Calculated properties

an adlayer of iPr-amd on Al/Cu-terminated η2-CuAl(001) (axes b < c < a), 1.48 nm² cell, iPr-amd: N,N'-diisopropylacetamidinate / RPBE//rev-vdW-DF2 (remark: not checked against measurements) / mean formation energy per adsorbate (0.7 per nm², against CH4(g), NH3(g) and H2(g)): 7.56 eV / mean formation energy per adsorbate (1.4 per nm², against CH4(g), NH3(g) and H2(g)): 7.66 eV / mean formation energy per adsorbate (2.0 per nm², against CH4(g), NH3(g) and H2(g)): 8.75 eV